Formula  Space group  Theory  Result
Cr2UTcO8  Cmmm  r2SCAN+U  nearest-neighbour bond length d(Tc–O) 1.93 Å; nearest-neighbour bond length d(Cr–O) 1.96 Å; nearest-neighbour bond length d(U–O) 2.04 Å
Rb4TlI5  Immm  r2SCAN+rVV10  nearest-neighbour bond length d(Tl–I) 3.53 Å; nearest-neighbour bond length d(Rb–I) 3.60 Å
Rb2Pm2US6  C2/m  r2SCAN+rVV10  nearest-neighbour bond length d(U–S) 2.73 Å; nearest-neighbour bond length d(Pm–S) 2.82 Å; nearest-neighbour bond length d(Rb–S) 3.34 Å
Rb2LaCeSe4  P2/m  r2SCAN+rVV10  nearest-neighbour bond length d(Ce–Se) 3.00 Å; nearest-neighbour bond length d(La–Se) 3.02 Å; nearest-neighbour bond length d(Rb–Se) 3.45 Å
CsAtBr4  C2/c  r2SCAN+rVV10  nearest-neighbour bond length d(At–Br) 2.74 Å; nearest-neighbour bond length d(Cs–Br) 3.65 Å
YZrPt  Pnma  DFT (r2SCAN)  nearest-neighbour bond length d(Zr–Pt) 2.67 Å; nearest-neighbour bond length d(Y–Pt) 2.88 Å
Ca2ScZn3  Cmmm  DFT (r2SCAN)  nearest-neighbour bond length d(Sc–Zn) 2.83 Å; nearest-neighbour bond length d(Ca–Zn) 2.96 Å
Ba10Y5Cu15O34  P-1  DFT (r2SCAN)  nearest-neighbour bond length d(Cu–O) 1.80 Å; nearest-neighbour bond length d(Y–O) 2.37 Å; nearest-neighbour bond length d(Ba–O) 2.69 Å
Ba8IrIn2  C2/m  DFT (r2SCAN)  nearest-neighbour bond length d(Ba–Ir) 3.06 Å; nearest-neighbour bond length d(Ba–In) 3.62 Å
C15H10CsNO5  P21  r2SCAN+rVV10  nearest-neighbour bond length d(O–H) 1.00 Å; nearest-neighbour bond length d(C–H) 1.08 Å; nearest-neighbour bond length d(C–O) 1.22 Å; nearest-neighbour C–C distance 1.38 Å; nearest-neighbour bond length d(C–N) 1.40 Å; nearest-neighbour bond length d(Cs–O) 2.93 Å
NaCuNpTe3  Cmcm  r2SCAN+rVV10  nearest-neighbour bond length d(Cu–Te) 2.60 Å; nearest-neighbour bond length d(Np–Te) 3.04 Å; nearest-neighbour bond length d(Na–Te) 3.28 Å
Sr2GeAsN  P21/m  DFT (r2SCAN)  nearest-neighbour bond length d(Ge–N) 1.85 Å; nearest-neighbour bond length d(Sr–N) 2.45 Å; nearest-neighbour bond length d(Ge–As) 2.61 Å
MnS2O6F2  P-3  r2SCAN+U+rVV10  nearest-neighbour bond length d(S–O) 1.45 Å; nearest-neighbour bond length d(S–F) 1.56 Å; nearest-neighbour bond length d(Mn–O) 2.16 Å
Y2PtAg  Pmc21  DFT (r2SCAN)  nearest-neighbour bond length d(Pt–Ag) 2.91 Å; nearest-neighbour bond length d(Y–Pt) 2.93 Å; nearest-neighbour bond length d(Y–Ag) 3.01 Å
YCrO4  I4122  r2SCAN+U  nearest-neighbour bond length d(Cr–O) 1.69 Å; nearest-neighbour bond length d(Y–O) 2.31 Å
Li2FeRh3O8  R-3m  r2SCAN+U  nearest-neighbour bond length d(Li–O) 2.00 Å; nearest-neighbour bond length d(Rh–O) 2.01 Å; nearest-neighbour bond length d(Fe–O) 2.04 Å
hexagonal Rb2MnF6  -  r2SCAN+U  nearest-neighbour bond length d(Mn–F) 1.81 Å; nearest-neighbour bond length d(Rb–F) 2.93 Å
Tl2NpTe3  C2/m  r2SCAN+rVV10  nearest-neighbour bond length d(Np–Te) 3.04 Å; nearest-neighbour bond length d(Tl–Te) 3.31 Å
C12H13Br2N3Pd  P-1  r2SCAN+rVV10  nearest-neighbour bond length d(H–C) 1.08 Å; nearest-neighbour C–C distance 1.33 Å; nearest-neighbour bond length d(N–C) 1.34 Å; nearest-neighbour bond length d(Pd–C) 1.98 Å; nearest-neighbour bond length d(Pd–Br) 2.44 Å
TlCdNpCl6  P-31c  r2SCAN+rVV10  nearest-neighbour bond length d(Cd–Cl) 2.64 Å; nearest-neighbour bond length d(Np–Cl) 2.75 Å; nearest-neighbour bond length d(Tl–Cl) 3.16 Å
TiNi6Zn3  P21/m  DFT (r2SCAN)  nearest-neighbour bond length d(Ti–Ni) 2.43 Å; nearest-neighbour bond length d(Ni–Zn) 2.44 Å; nearest-neighbour Ni–Ni distance 2.48 Å
LiTl2VCl6  C2/m  r2SCAN+U+rVV10  nearest-neighbour bond length d(V–Cl) 2.38 Å; nearest-neighbour bond length d(Li–Cl) 2.48 Å; nearest-neighbour bond length d(Tl–Cl) 3.37 Å
Hf2Fe5SiB2  P4/mbm  DFT (r2SCAN)  nearest-neighbour bond length d(Fe–B) 2.11 Å; nearest-neighbour bond length d(Fe–Si) 2.47 Å; nearest-neighbour bond length d(Hf–B) 2.47 Å
Ba8Pd5Au  I-4  DFT (r2SCAN)  nearest-neighbour bond length d(Ba–Pd) 3.16 Å; nearest-neighbour bond length d(Ba–Au) 3.27 Å